Simulation summary

- ordered Cd₀.₈Hg₀.₂S₀.₆Se₀.₄ (space group Cm), Zn on the Cd site (next to 4 Se), 1 in every 12 substituted: HSE (remark: doubtful: it includes the strain energy of another functional's geometry) substitutional energy -0.25 eV
- TiAl₂ (space group C2/m), Cd on the Ti site, 1 in every 18 substituted: GGA-PBEsol (remark: doubtful: it relaxed to a cell whose proportions differ from the given one's by over 8%) substitutional energy 2.21 eV
- Cu2CdGeS3Te (space group Cm), Pd substituting for Cu, 1 in 8: PET-OMat-S (machine-learned potential) substitutional energy 0.46 eV
- ScAl₂Si (space group P4/mmm), Ge on the Al site, 1 in every 16 substituted: optPBE-vdW (remark: doubtful: it includes the strain energy of another functional's geometry) substitutional energy 0.21 eV
- KNbO3 (space group Fd-3m), Cs substituting for K, 1 in 8: GGA-PBEsol substitutional energy 0.33 eV
- fluorite-type PtAl2 (space group Fm-3m), V substituting for Pt, 1 in 8: DFT-LDA (remark: doubtful: it includes the strain energy of another functional's geometry) substitutional energy 5.03 eV
- vacancy-ordered double perovskite Rb₂PtCl₆, K on the Rb site, 1 in every 8 substituted: r2SCAN+D3(BJ) (remark: doubtful: it includes the strain energy of another functional's geometry) substitutional energy 0.16 eV
- NiO₂, S on the O site in a sheet, 1 in every 24 substituted: AM05 (remark: doubtful: it includes the strain energy of another functional's geometry) substitutional energy 1.00 eV
- Ca₃GaO (space group Pm3̄m), Cd on the Ga site, 1 in every 8 substituted: GGA-PBEsol (remark: doubtful) substitutional energy 0.61 eV
- CdZn7Te8 (space group Cm), Al substituting for Zn (site 6 of 7), 1 in 21: DFT-LDA (remark: doubtful: it includes the strain energy of another functional's geometry) substitutional energy 1.05 eV
- C54 RuAl₂, Na on the Al site, 1 in every 32 substituted: AM05 (remark: doubtful: it includes the strain energy of another functional's geometry) substitutional energy 4.03 eV
- Fe₂AlB₂ (space group P4/mbm), Cd on the Al site, 1 in every 6 substituted: HSE substitutional energy 3.31 eV
- Ni₃In (space group P6₃/mmc), Zr on the In site, 1 in every 6 substituted: HSE (remark: doubtful: it includes the strain energy of another functional's geometry) substitutional energy -0.94 eV
- CdGeP₂ chalcopyrite, Te on the P site, 1 in every 16 substituted: r²SCAN substitutional energy 1.12 eV
- BaSb3 (space group C2/m), Si substituting for Sb (3-fold site), 1 in 24: GGA-PBEsol substitutional energy 0.62 eV
- Zr₃AlC₂ MAX phase (space group P6₃/mmc), Cd on the Zr site (6-fold site), 1 in every 18 substituted: HSE substitutional energy 6.15 eV
- ScHfPd₄Si₂ (space group Amm2), As on the Si site (next to 6 Pd and 3 Sc), 1 in every 8 substituted: r²SCAN substitutional energy 0.15 eV
- KLi₂As (space group Pmmn), Mn on the Li site, 1 in every 32 substituted: HSE (remark: doubtful: it includes the strain energy of another functional's geometry) substitutional energy 1.23 eV
- BaScB2O6 (space group R-3), C substituting for B, 1 in 8: HSE substitutional energy -0.19 eV
- Pt₇Ag₅ (space group P2/m), Zn on the Ag site (next to 5 Ag and 7 Pt), 1 in every 10 substituted: r²SCAN substitutional energy -1.00 eV
- ordered HfSnS₃.₅Se₀.₅ (space group P3m1), Pb on the Sn site (next to 6 S), 1 in every 6 substituted: PET-OMat-S (machine-learned potential) (remark: doubtful: it includes the strain energy of another functional's geometry) substitutional energy 1.30 eV
- AgZnInSe₃ (space group Cm), Tl on the In site, 1 in every 6 substituted: r2SCAN+rVV10 substitutional energy 1.16 eV
- AgIn (space group P6/mmm), Au on the Ag site, 1 in every 18 substituted: r2SCAN+SOC (remark: doubtful: it includes the strain energy of another functional's geometry) substitutional energy -0.42 eV
- Ca₂PtSi (space group R3m), Au on the Pt site, 1 in every 7 substituted: BEEF-vdW (remark: doubtful: it includes the strain energy of another functional's geometry) substitutional energy 0.97 eV
- Ti₂IrGe₂ (space group C2/m), Zn on the Ge site (4-fold site), 1 in every 12 substituted: HSE substitutional energy 0.59 eV
- MgZn5Te6 (space group P3m1), Sb substituting for Te (site 5 of 6), 1 in 18: GGA-PBEsol substitutional energy 1.50 eV
- epsilon-Fe, substitutional Zn, 1 in every 36 substituted: PET-OMat-S (machine-learned potential) substitutional energy 0.72 eV
- La2Rh5B4 (space group Fmmm), Pt substituting for Rh (site 1 of 3), 1 in 15: r²SCAN substitutional energy 0.15 eV
- GeSe₂ (space group I4̄2d), Co on the Ge site, 1 in every 10 substituted: HSE (remark: doubtful: it includes the strain energy of another functional's geometry) substitutional energy 1.48 eV
- Tl2BiAsTe4 (space group P2/m), Si substituting for As, 1 in 4: HSE substitutional energy 0.64 eV
- CrF₅ (space group Pbcm), Mn on the Cr site, 1 in every 4 substituted: r²SCAN (remark: doubtful: it includes the strain energy of another functional's geometry) substitutional energy 1.49 eV
- chalcopyrite CuGaSe₂, Te on the Ga site, 1 in every 8 substituted: GGA-PBEsol substitutional energy 2.85 eV